Calculated properties

crystal  symmetry  system  method  remark  E<sub>form</sub> [eV/atom]
BaLaSi<sub>4</sub>  P6/mmm, No. 191  -  DFT-PBEsol  -  -0.54
SSeSn<sub>4</sub>Te<sub>2</sub>  Pm, No. 6  -  DFT (LDA)  doubtful: it includes the strain energy of another functional's geometry  -0.33
VS2  -  sheet  DFT (r2SCAN)  doubtful: it includes the strain energy of another functional's geometry  -1.04
CNTaTi  P3m1, No. 156  -  PET-OMat-S (machine-learned potential)  -  -0.84
CoPtGeSi  P4mm  -  DFT-PBEsol  -  -0.39
AlAs<sub>2</sub>P<sub>2</sub>Sb<sub>3</sub>  Pm, No. 6  2/2 superlattice  DFT-PBE  -  0.01
Cu<sub>3</sub>NPd  Pm-3m, No. 221  -  DFT (LDA)  doubtful: it includes the strain energy of another functional's geometry  0.03
Na2Sb2S3Te  Cm  -  DFT-PBE  -  -0.59
As<sub>3</sub>Ga<sub>4</sub>Sb  P3m1, No. 156  -  DFT-PBEsol  -  -0.23
AgCoFe<sub>2</sub>  Pmmm, No. 47  -  PET-OMat-S (machine-learned potential)  -  0.23
Ge<sub>2</sub>O<sub>8</sub>SiSn  P1, No. 1  2/2 superlattice  MACE-MPA-0 (machine-learned potential)  -  -2.01
N<sub>4</sub>O<sub>2</sub>Si<sub>2</sub>TiZr  P1, No. 1  2/2 superlattice  SevenNet-l3i5 (machine-learned potential)  -  -1.75
In3GaAl2Sb6  P-4m2  -  MACE-MPA-0 (machine-learned potential)  -  -0.14
GeHfS<sub>2</sub>SiZr  P-4m2, No. 115  2/2 superlattice  PW91  doubtful: it includes the strain energy of another functional's geometry  -1.15
Ge<sub>4</sub>S<sub>2</sub>SeTe  Pm, No. 6  1/1 superlattice  DFT (LDA)  doubtful: it includes the strain energy of another functional's geometry  -0.33
CoCuGe<sub>2</sub>Ni  Pm, No. 6  4/4 superlattice  DFT (r2SCAN)  -  -0.12